Calculated properties

## 4H-SiC [P63mc], B on C's site next to a vacancy of C, 4H polytype, charge +1, on the C site with 4 Si at 1.89 Å
r2SCAN results
remark: such values missed their lab check
C 1s binding-energy shift from the defect-free crystal in the initial-state approximation (average of 2 atoms 2.7 Å from the defect center): 0.58 eV
C 1s binding-energy shift from the defect-free crystal in the initial-state approximation (average of 2 atoms 3.4 Å from the defect center): 0.73 eV
C 1s binding-energy shift from the defect-free crystal in the initial-state approximation (average of 2 atoms 4.0 Å from the defect center): 0.68 eV
defect-induced change in the 1s binding energy of one carbon atom 4.1 Å from the center of the defect (initial-state model, relative to the perfect crystal): 0.69 eV
defect-induced change in the 1s binding energy of one carbon atom 4.6 Å from the center of the defect (initial-state model, relative to the perfect crystal): 0.63 eV